DFT results

According to DFT-r2SCAN, Ca$_3$La$_2$Pt$_2$ intermetallic in C2/m has a C11 of 46.0 GPa, a C12 of 24.6 GPa, a C13 of 21.3 GPa, a C22 of 59.6 GPa, a C23 of 25.0 GPa and a C33 of 45.8 GPa.

According to DFT-r2SCAN, Ba$_6$Zn$_2$In intermetallic in Immm has a mean atomic volume of 45 Å³/atom.

At the r2SCAN+rVV10 level, C$_{26}$H$_{20}$CoN$_{10}$S$_2$ in C2/m shows a per-atom electron population of the occupied Co(3d) states of 7.2, a normalized first moment of the occupied Co 3d projected density of states about the VBM of -1.87 eV, a per-atom electron population of the occupied C(2p) states of 2.6, a normalized first moment of the occupied C 2p projected density of states about the VBM of -6.01 eV, a per-atom electron population of the occupied N(2p) states of 3.3 and a normalized first moment of the occupied N 2p projected density of states about the VBM of -5.61 eV.

According to DFT-r2SCAN, La$_2$Ir$_7$ intermetallic in P6$_3$/mmc has a density of states at the Fermi energy of 0.85 per eV per atom.

At the DFT-r2SCAN level, Nb6NiIr in Pm-3 shows a small-sphere absorption in water over the 400–700 nm range of 9.0 μm²/μm³ and a small-sphere absorption in water over the 700–1350 nm range of 2.7 μm²/μm³.

According to r2SCAN+rVV10, C10H10AuN2O2S8 in P2_1/c, No. 14 has a luminous transmittance of a 10 nm thick film of 75 %, a hyperbolic spectral bandwidth Δ(ħω) of 0.19 eV and an interband ε$_2$ averaged over 800–2500 nm of 1.2.

At the DFT-r2SCAN level, La2Rh2CuGe3 in Amm2 shows a formation energy of -0.9 eV per atom.

At the DFT-r2SCAN level, Mg$_2$RhAg$_2$ intermetallic in Cmmm shows a small-sphere absorption in water over the 400–700 nm range of 24 μm²/μm³ and a small-sphere absorption in water over the 700–1350 nm range of 4.0 μm²/μm³.

At the DFT-r2SCAN level, Sr2PtAuIn4 in Amm2 shows a Sr 4d contribution to N(E$_F$) in states per eV per Sr atom of 0.36, a Pt 5d contribution to N(E$_F$) in states per eV per Pt atom of 0.19, an Au 5d contribution to N(E$_F$) in states per eV per Au atom of 0.067, an In 5s contribution to N(E$_F$) in states per eV per In atom of 0.065 and an In 5p contribution to N(E$_F$) in states per eV per In atom of 0.42.

At the DFT-r2SCAN level, YAuGa in Imm2 shows a bare conduction-electron plasma energy E$_p$ of 3.94 eV, a smallest principal Drude plasma energy ħω_p of 3.71 eV, a lowest plasmon excitation energy of 13.05 eV, a LSPR quality factor −ε′/ε″ (λ = 633 nm) of 0.07, a solar absorptance α$_s$ (opaque) of 46 % and a luminous transmittance of a 10 nm thick film of 31 %.

At the r2SCAN+rVV10 level, Bi$_2$CrSe$_4$Cl in C2/m shows an AFM ordering temperature (T$_N$) of 87 K, a magnetic transition temperature from mean-field theory (MFT) of 166 K, a Weiss constant θ of 102 K, a magnon energy bandwidth of 52 meV, a maximum spin-wave velocity of 6.9 km s⁻¹ and a min. magnon speed of 3.6 km s⁻¹.

According to DFT-HSE06, the lithium silver palladium bromide LiAgPdBr$_6$ in P$\bar{3}$1c has a computed band gap of 1.2 eV.

According to DFT-r2SCAN, PtCu$_2$Sn$_4$ intermetallic in R$\bar{3}$m has a ρλ figure of merit along the worst transport axis of 13.1 ×10⁻¹⁶ Ω m².

At the r2SCAN+rVV10 level, the calcium osmium bromide CaOsBr$_6$ in C2/m shows a computed band gap of 0.5 eV.

At the DFT-r2SCAN level, ZrRuPtIn intermetallic in F$\bar{4}$3m shows a total magnetic moment per atom of 0.0 μ_B/atom.

At the r2SCAN+rVV10 level, the mercury bismuth arsenide HgBiAs in P3m1 shows a DOS at the Fermi level (SOC included) of 0.30 per eV per atom.